a-SiO2 with a low mass density, reaction Si-O + HCl → Si-Cl + H-O of one molecule with one Si-O bond, site-averaged over 3 representative bonds; r²SCAN on r²SCAN+rVV10 geometries (remark: barely checked against measurements; the glass is a bond-switching model; probably about 0.2 eV too low, to judge by coupled cluster on molecules); saddle-point energy (isolated molecule + pristine glass taken as zero): 1.91 eV; Ea (from the molecule's lowest state next to the bond): 2.05 eV